First-principles data

formula, symmetry, case, theory, result
Gd3Si2, P4/mbm, -, GGA-PBEsol, DOS within ~0.2 eV of E_F 0.865 states/eV per atom; spin polarisation near the Fermi level 8.19 %; G_H 46.66 GPa; Young's modulus (Voigt–Reuss–Hill average) 115.7 GPa; C11 142.9 GPa; C12 48.97 GPa
intermetallic LaHgPb, "P6_3mc, hexagonal", -, AM05, DOS within ~0.2 eV of E_F 0.614 states/eV per atom
cadmium manganese oxide (CdMnO3), "I4/mcm, tetragonal", same cell size and shape as CdTiO3, optPBE-vdW, DOS within ~0.2 eV of E_F 0.182 states/eV per atom; spin polarisation near the Fermi level 79.32 %; maximum spin magnetic moment on a single atom 2.772 μ_B
vanadium rhenium sulfide (V2ReS6), "Cm, monoclinic", same cell size and shape as Ta2ReS6, r2SCAN+D3(BJ), DOS within ~0.2 eV of E_F 0.416 states/eV per atom; G_H 29.83 GPa; Young's modulus (Voigt–Reuss–Hill average) 69.45 GPa; Poisson's ratio from the Hill-averaged bulk and shear moduli 0.164
CeAl, Cmcm, -, optB88-vdW+SOC, DOS within ~0.2 eV of E_F 2.313 states/eV per atom
intermetallic CoPtCu5, "R3m, rhombohedral", ε_biax = +2.4% in the (0001) plane, GGA-PBEsol, "DOS within ~0.2 eV of E_F 0.558 states/eV per atom; spin polarisation near the Fermi level -37.41 %; maximum spin magnetic moment on a single atom 1.636 μ_B; average in-plane normal stress (+ tensile, − compressive) 7.960 GPa"
NbWRuNi5, Pmm2, -3% biaxial strain in the (001) plane, optPBE-vdW, DOS within ~0.2 eV of E_F 1.184 states/eV per atom
iron gallium germanide (FeGa6Ge2), "P-62m, hexagonal", -, optPBE-vdW, DOS within ~0.2 eV of E_F 0.453 states/eV per atom
Al2GaP2As, "I4mm, tetragonal", -, GGA-PBEsol, DOS within ~0.2 eV of E_F 0.433 states/eV per atom
intermetallic ScZr4In, "Cmmm, orthorhombic", -, rev-vdW-DF2, DOS within ~0.2 eV of E_F 1.199 states/eV per atom
intermetallic WIr8, "I4/mmm, tetragonal", -, r²SCAN, DOS within ~0.2 eV of E_F 0.710 states/eV per atom; G_H 230.9 GPa; Young's modulus (Voigt–Reuss–Hill average) 573.5 GPa; C11 696.6 GPa; C12 152.2 GPa; C13 256.7 GPa
intermetallic MgTiAg4, "Cmmm, orthorhombic", "ε_[100] = +0.75%, uniaxial", r2SCAN+SOC, DOS within ~0.2 eV of E_F 0.448 states/eV per atom